Computed values

With r²SCAN, we obtain for LiIrSn4 in No. 140 a computed band gap of 0.00 eV.

Calculations on Sc2O2S (scandium oxysulfide) in No. 194 with AFQMC on cohesion (with the RPA's size correction) yield an atomisation energy per atom calculated with AFQMC of 6.62 eV/atom and a correlation fraction of the cohesive energy (E_coh^corr/E_coh) of 31 %.